Relaxed structures from a DFT study of Li on Ga's site in Ga2O3 (C2/m); at a 6-fold site of Ga

They can include metastable forms, forms that only their symmetry keeps from distorting, and reference structures, such as a clean host or a free molecule. Many lattices were held, and may come from another functional. Learned potentials proposed many of the starting structures, and made any amorphous part.

A supercell with the defect (31 Ga, 1 Li and 48 O atoms, charge -2), relaxed in r2SCAN:
80
Lattice="-7.5171 -1.5199 5.6388 -6.1283 7.5996 -0.0022 -4.7395 -7.5996 -5.6432" pbc="T T T"
O -8.812 -2.912 -5.243
Ga -6.978 -6.051 -4.621
Ga -6.977 -3.061 -4.627
O -11.159 -1.519 -4.259
O -5.044 -6.081 -4.233
Ga -4.063 -4.549 -3.982
Ga -10.141 -3.04 -4.001
Ga -10.165 0.002 -3.988
O -7.278 -7.601 -3.424
O -7.347 -4.554 -3.404
O -7.285 -1.511 -3.431
O -9.713 -6.087 -2.202
O -9.716 -3.047 -2.201
O -3.567 -1.519 -2.188
O -9.693 -0.003 -2.209
O -9.694 3.043 -2.21
Ga -6.832 -4.558 -1.655
Ga -12.972 -3.046 -1.676
Ga -6.815 -1.51 -1.667
Ga -12.954 0.001 -1.659
Ga -6.799 1.552 -1.667
O -11.988 -4.574 -1.388
O -5.832 -3.04 -1.369
O -11.963 -1.524 -1.376
O -5.829 0.009 -1.38
O -11.957 1.524 -1.37
O -5.831 3.04 -1.411
Ga -10.082 -4.57 -1.053
Ga -10.079 -7.606 -1.047
Ga -3.915 -3.031 -1.033
Ga -10.058 -1.523 -1.048
Ga -3.908 0.071 -1.05
Ga -10.043 1.523 -1.044
O -8.176 -4.565 -0.357
O -8.165 -1.531 -0.371
O -14.294 0.021 -0.36
O -8.159 1.506 -0.362
O -8.154 4.557 -0.361
O -14.223 -6.077 -0.255
O -14.268 -2.995 -0.347
O -2.006 -0.034 -0.338
O -16.354 -1.485 0.345
O -10.221 -0.004 0.344
O -10.212 3.033 0.344
O -10.236 -6.073 0.354
O -10.234 -3.04 0.354
O -4.09 -1.551 0.365
O -4.075 1.394 0.41
Ga -8.329 -3.055 1.034
Ga -14.462 -1.523 1.036
Ga -8.336 -0.004 1.042
Ga -8.313 3.043 1.034
Ga -8.324 6.095 1.036
Ga -14.453 1.515 1.052
O -12.561 -4.537 1.404
O -6.423 -3.055 1.351
O -12.551 -1.499 1.364
O -6.435 -0.02 1.376
O -12.534 1.525 1.366
O -6.405 3.033 1.379
Ga -5.411 1.5 1.647
Ga -11.562 -3.018 1.681
Ga -5.425 -1.536 1.668
Ga -11.528 0.008 1.715
Ga -11.521 3.039 1.707
O -8.711 -4.559 2.193
O -8.674 -1.54 2.18
O -14.834 -0.007 2.195
O -8.676 1.522 2.187
O -8.651 4.57 2.186
O -10.93 -0.082 3.399
O -10.928 3.131 3.393
O -11.087 6.09 3.44
Ga -8.233 -1.528 3.963
Ga -8.309 1.514 3.992
Ga -14.318 3.009 3.969
O -7.251 0.004 4.247
O -13.35 4.557 4.235
Li -11.409 1.526 4.539
Ga -11.431 4.497 4.578

A supercell with the defect (31 Ga, 1 Li and 48 O atoms, charge -2), relaxed in HSE06:
80
Lattice="-7.5171 -1.5199 5.6388 -6.1283 7.5996 -0.0022 -4.7395 -7.5996 -5.6432" pbc="T T T"
O -8.808 -2.897 -5.227
Ga -6.976 -6.049 -4.621
Ga -6.974 -3.062 -4.627
O -11.154 -1.516 -4.264
O -5.038 -6.08 -4.236
Ga -4.065 -4.55 -3.983
Ga -10.146 -3.036 -4.003
Ga -10.171 0.004 -3.989
O -7.254 -7.601 -3.421
O -7.325 -4.554 -3.402
O -7.257 -1.511 -3.428
O -9.737 -6.087 -2.203
O -9.738 -3.046 -2.203
O -3.593 -1.521 -2.188
O -9.715 -0.002 -2.21
O -9.715 3.043 -2.21
Ga -6.827 -4.557 -1.653
Ga -12.963 -3.042 -1.672
Ga -6.809 -1.511 -1.664
Ga -12.947 0.003 -1.658
Ga -6.798 1.549 -1.666
O -11.99 -4.57 -1.381
O -5.837 -3.041 -1.363
O -11.965 -1.521 -1.372
O -5.836 0.008 -1.374
O -11.961 1.526 -1.365
O -5.848 3.039 -1.41
Ga -10.083 -4.57 -1.056
Ga -3.91 0.075 -1.054
Ga -10.08 -7.608 -1.048
Ga -3.918 -3.03 -1.031
Ga -10.058 -1.522 -1.049
Ga -10.045 1.524 -1.044
O -8.178 -4.564 -0.368
O -14.27 -2.994 -0.36
O -8.167 -1.53 -0.38
O -14.294 0.022 -0.371
O -8.162 1.506 -0.368
O -8.158 4.556 -0.368
O -14.22 -6.077 -0.261
O -2.009 -0.037 -0.349
O -10.233 -6.072 0.363
O -10.231 -3.039 0.365
O -4.088 -1.558 0.38
O -16.351 -1.479 0.358
O -10.217 -0.003 0.352
O -4.071 1.378 0.425
O -10.209 3.031 0.353
Ga -8.328 -3.053 1.037
Ga -14.46 -1.526 1.036
Ga -8.333 -0.001 1.047
Ga -8.31 3.044 1.039
Ga -8.323 6.096 1.038
Ga -14.45 1.513 1.053
O -6.422 -3.053 1.345
O -12.553 -4.54 1.399
O -12.546 -1.504 1.355
O -6.431 -0.02 1.374
O -12.529 1.523 1.361
O -6.396 3.033 1.372
Ga -5.416 1.498 1.645
Ga -11.568 -3.021 1.68
Ga -5.432 -1.537 1.666
Ga -11.535 0.004 1.706
Ga -11.53 3.04 1.698
O -8.688 -4.559 2.193
O -8.653 -1.538 2.184
O -14.809 -0.008 2.194
O -8.652 1.523 2.195
O -8.626 4.569 2.19
O -10.957 -0.09 3.389
O -10.958 3.137 3.383
O -11.114 6.089 3.439
Ga -8.226 -1.529 3.967
Ga -8.296 1.516 3.999
Ga -14.318 3.008 3.972
O -13.358 4.554 4.24
O -7.255 0.002 4.254
Li -11.413 1.524 4.518
Ga -11.435 4.491 4.574

A supercell with the defect (31 Ga, 1 Li and 48 O atoms, charge -2), relaxed in PBEsol:
80
Lattice="-7.5171 -1.5199 5.6388 -6.1283 7.5996 -0.0022 -4.7395 -7.5996 -5.6432" pbc="T T T"
O -8.813 -2.917 -5.245
Ga -6.977 -6.05 -4.619
Ga -6.976 -3.06 -4.625
O -11.157 -1.518 -4.258
O -5.042 -6.081 -4.232
Ga -4.062 -4.549 -3.981
Ga -10.14 -3.038 -4.001
Ga -10.166 0.003 -3.987
O -7.284 -7.6 -3.424
O -7.354 -4.553 -3.405
O -7.29 -1.51 -3.431
O -9.707 -6.086 -2.202
O -9.71 -3.047 -2.201
O -3.562 -1.519 -2.188
O -9.688 -0.003 -2.208
O -9.689 3.043 -2.21
Ga -6.832 -4.557 -1.657
Ga -12.973 -3.046 -1.678
Ga -6.814 -1.509 -1.668
Ga -12.953 0.002 -1.661
Ga -6.8 1.554 -1.669
O -11.991 -4.573 -1.39
O -5.835 -3.04 -1.37
O -11.966 -1.525 -1.376
O -5.831 0.011 -1.381
O -11.96 1.525 -1.371
O -5.83 3.04 -1.412
Ga -10.081 -7.607 -1.051
Ga -10.084 -4.57 -1.057
Ga -10.059 -1.522 -1.05
Ga -3.908 0.073 -1.055
Ga -3.917 -3.031 -1.035
Ga -10.045 1.523 -1.045
O -8.175 -4.565 -0.357
O -8.163 -1.53 -0.37
O -14.293 0.02 -0.36
O -8.159 1.507 -0.361
O -8.154 4.557 -0.359
O -14.224 -6.077 -0.255
O -14.269 -2.997 -0.347
O -2.006 -0.032 -0.338
O -16.355 -1.487 0.344
O -10.222 -0.004 0.343
O -10.213 3.032 0.344
O -10.237 -6.074 0.352
O -10.234 -3.041 0.353
O -4.091 -1.549 0.364
O -4.075 1.398 0.407
Ga -8.327 -3.055 1.037
Ga -14.461 -1.523 1.038
Ga -8.335 -0.003 1.045
Ga -8.312 3.043 1.038
Ga -8.324 6.096 1.038
Ga -14.45 1.514 1.054
O -12.558 -4.538 1.404
O -6.42 -3.056 1.352
O -12.548 -1.5 1.364
O -6.432 -0.019 1.377
O -12.529 1.523 1.367
O -6.402 3.033 1.38
Ga -5.41 1.499 1.647
Ga -11.562 -3.019 1.683
Ga -5.426 -1.536 1.668
Ga -11.526 0.006 1.718
Ga -11.52 3.039 1.711
O -8.717 -4.56 2.193
O -8.68 -1.541 2.18
O -14.84 -0.007 2.194
O -8.682 1.522 2.189
O -8.658 4.57 2.185
O -10.922 -0.079 3.401
O -10.923 3.128 3.396
O -11.083 6.089 3.44
Ga -8.233 -1.529 3.962
Ga -8.308 1.514 3.993
Ga -14.319 3.005 3.968
O -7.254 0.002 4.245
O -13.355 4.554 4.234
Li -11.407 1.525 4.542
Ga -11.434 4.495 4.574

A supercell with the defect (31 Ga, 1 Li and 48 O atoms, charge -2), relaxed in RPBE:
80
Lattice="-7.5171 -1.5199 5.6388 -6.1283 7.5996 -0.0022 -4.7395 -7.5996 -5.6432" pbc="T T T"
O -8.827 -2.945 -5.27
Ga -6.99 -6.048 -4.611
Ga -6.989 -3.059 -4.619
O -5.053 -6.082 -4.217
O -11.165 -1.52 -4.242
Ga -4.061 -4.548 -3.982
Ga -10.134 -3.042 -4.001
Ga -10.161 0.002 -3.984
O -7.339 -7.598 -3.419
O -7.4 -4.551 -3.396
O -7.346 -1.509 -3.425
O -9.662 -6.089 -2.211
O -9.668 -3.048 -2.208
O -3.509 -1.512 -2.197
O -9.643 -0.005 -2.214
O -9.645 3.044 -2.219
Ga -6.835 -4.556 -1.658
Ga -12.982 -3.049 -1.682
Ga -6.82 -1.507 -1.673
Ga -12.962 0.001 -1.663
Ga -6.792 1.562 -1.669
O -11.991 -4.579 -1.404
O -5.826 -3.037 -1.382
O -11.963 -1.527 -1.388
O -5.82 0.01 -1.397
O -11.953 1.523 -1.385
O -5.794 3.04 -1.42
Ga -10.076 -7.609 -1.061
Ga -10.08 -4.573 -1.067
Ga -10.053 -1.524 -1.057
Ga -3.897 0.081 -1.063
Ga -10.036 1.523 -1.054
Ga -3.904 -3.028 -1.048
O -8.153 -1.533 -0.359
O -8.144 1.508 -0.355
O -8.14 4.558 -0.352
O -8.167 -4.567 -0.346
O -14.259 -2.998 -0.331
O -14.287 0.018 -0.346
O -1.995 -0.028 -0.324
O -14.227 -6.076 -0.248
O -10.248 -6.076 0.34
O -10.244 -3.045 0.34
O -16.367 -1.494 0.33
O -4.099 -1.539 0.346
O -10.233 -0.005 0.333
O -10.223 3.035 0.332
O -4.089 1.429 0.381
Ga -8.332 -3.06 1.045
Ga -14.47 -1.519 1.048
Ga -8.341 -0.007 1.046
Ga -8.322 3.043 1.04
Ga -8.333 6.097 1.045
Ga -14.459 1.514 1.063
O -12.57 -4.534 1.42
O -6.421 -3.063 1.368
O -12.553 -1.492 1.384
O -6.437 -0.021 1.387
O -12.535 1.524 1.374
O -6.414 3.032 1.393
Ga -5.405 1.501 1.646
Ga -11.556 -3.015 1.683
Ga -5.416 -1.539 1.669
Ga -11.514 0.014 1.734
Ga -11.507 3.033 1.726
O -8.76 -4.563 2.204
O -8.723 -1.545 2.183
O -14.887 -0.004 2.205
O -8.729 1.52 2.184
O -8.709 4.573 2.188
O -10.876 -0.053 3.411
O -10.877 3.103 3.406
O -11.033 6.084 3.433
Ga -8.239 -1.529 3.959
Ga -8.333 1.512 3.984
Ga -14.31 3 3.969
O -7.25 0.007 4.23
O -13.343 4.557 4.221
Li -11.392 1.525 4.567
Ga -11.423 4.488 4.566
